DFT results

vdW-DF-C09 run on CdSn7O8 (Pmm2), neutral H interstitial defect, 32-atom cell, μi = μi(pure element) (remark: doubtful: it includes the strain energy of another functional's geometry) finished: defect formation energy = -0.10 eV
MS0 run on Ti3Ir2Ge3 (P-62m), neutral Ti-on-Ir antisite, 24-atom cell, from the pure elements finished: defect formation energy = 2.02 eV
DFT-PBEsol run on PuSi2 (P6/mmm), neutral vacant Pu site, supercell of 36 atoms, under plutonium-rich conditions (remark: not the ground state) finished: defect formation energy = 3.74 eV
DFT-HSE06 run on Cs2SnHg2Te4 (P-1), neutral vacant Hg site, 36-atom cell, μi = μi(pure element) (remark: doubtful: it includes the strain energy of another functional's geometry) finished: defect formation energy = 0.53 eV
r²SCAN+rVV10 run on ScVCr2O6 (R3), neutral Sc-on-vanadium antisite defect, 40-atom cell, μi = μi(pure element) (remark: doubtful: it includes the strain energy of another functional's geometry) finished: defect formation energy = -3.87 eV
DFT (LDA) run on ordered Ta0.375Nb0.625P (P1), neutral vacant Nb site (site 1 of 3), 32-atom cell, μi = μi(pure element) (remark: doubtful: it includes the strain energy of another functional's geometry) finished: defect formation energy = 5.01 eV
DFT-HSE06 run on AuInSn (F-43m), neutral In-on-Au antisite defect, 24-atom cell, μi = μi(pure element) (remark: doubtful: it includes the strain energy of another functional's geometry) finished: defect formation energy = 1.20 eV
rVV10 run on NbVI6 (P-31m), neutral V-on-I antisite, 24-atom cell, from the pure elements (remark: doubtful) finished: defect formation energy = 3.69 eV
mBEEF run on RbLiZnSe2 (I-4m2), neutral vacant Zn site, 25-atom cell, μi = μi(pure element) (remark: doubtful: it includes the strain energy of another functional's geometry) finished: defect formation energy = 3.63 eV
r²SCAN+SOC run on LaAu6 (C2/c), neutral vacant Au site (site 1 of 3), supercell of 28 atoms, under gold-rich conditions (remark: doubtful: it includes the strain energy of another functional's geometry) finished: defect formation energy = 0.80 eV
WC run on SnSi3C2Ge2 (P3m1), neutral Ge vacancy (site 2 of 2), 32-atom cell, from the pure elements (remark: doubtful: it includes the strain energy of another functional's geometry) finished: defect formation energy = 0.74 eV
DFT-HSE06 run on AgIn4AlSe8 (P-42m), neutral O interstitial defect, 28-atom cell, μi = μi(pure element) (remark: doubtful: it includes the strain energy of another functional's geometry) finished: defect formation energy = -0.94 eV
DFT-r2SCAN run on Ta3W3C2N4 (P3m1), neutral vacant Ta site (site 1 of 3), 48-atom cell, μi = μi(pure element) finished: defect formation energy = 3.11 eV
optB88-vdW run on Zr3AlCN (P-3m1), neutral Zr vacancy (next to 3 C), 36-atom cell, from the pure elements (remark: doubtful: it includes the strain energy of another functional's geometry) finished: defect formation energy = 5.26 eV
DFT-r2SCAN run on CdZn2Se3 (I-4m2), neutral Zn interstitial, 30-atom cell, μi = μi(pure element) finished: defect formation energy = 2.59 eV
AM05 run on CsScS2 (R-3m), neutral vacant S site, 28-atom cell, μi = μi(pure element) (remark: doubtful: it includes the strain energy of another functional's geometry) finished: defect formation energy = 3.96 eV
rev-vdW-DF2 run on ordered Sn0.0625Si0.4375Ge0.5 (Pmm2), neutral vacant Si site (site 1 of 5), 32-atom cell, μi = μi(pure element) (remark: doubtful: it includes the strain energy of another functional's geometry) finished: defect formation energy = 0.93 eV
DFT-HSE06 run on BaPtP2 (P2/m), neutral vacant P site, 32-atom cell, μi = μi(pure element) (remark: doubtful: it includes the strain energy of another functional's geometry) finished: defect formation energy = 2.35 eV
DFT (LDA) run on AgSn5 (Fmmm), neutral vacant Sn site (10-fold site), supercell of 24 atoms, under silver-rich conditions (remark: doubtful: it includes the strain energy of another functional's geometry) finished: defect formation energy = 0.72 eV
DFT-HSE06 run on Li4Ba3Bi4 (C2/m), neutral Li interstitial, 33-atom cell, μi = μi(pure element) (remark: doubtful: it includes the strain energy of another functional's geometry) finished: defect formation energy = 0.02 eV
DFT-r2SCAN run on La10In3Sb3 (P-62m), neutral In-on-La antisite (14-fold site), 32-atom cell, from the pure elements finished: defect formation energy = 0.54 eV
r²SCAN+D3(BJ)-ATM+SOC run on Hf2TiInC (P4/mmm), neutral vacant C site, 30-atom cell, μi = μi(pure element) (remark: doubtful: it includes the strain energy of another functional's geometry) finished: defect formation energy = 2.47 eV
PET-OMat-S (machine-learned potential) run on SnSi2Ge3 (P21), neutral Ge vacancy (next to 3 Si and 1 Sn), 24-atom cell, from the pure elements finished: defect formation energy = 1.83 eV
DFT-HSE06 run on Au4AgCu2Sn5 (P3m1), neutral vacant Cu site (next to 3 Ag, 2 Au and 3 Sn), 36-atom cell, μi = μi(pure element) (remark: doubtful: it includes the strain energy of another functional's geometry) finished: defect formation energy = 0.34 eV